Formula & Space group & Theory & Density of states within about 0.4 eV of the Fermi energy [states/eV per atom] \\
\hline
cubic SnSTe & F-43m, no. 216 & SCAN & 0.287 \\